According to AM05, monoclinic Al2MoNbW12 (C2/m, monoclinic) (remark: doubtful: it includes the strain energy of another functional's geometry) has an energy of mixing ΔE_mix (reference states: MoW6Al and NbW6Al, both in space group R-3m) of -0.023 meV atom⁻¹.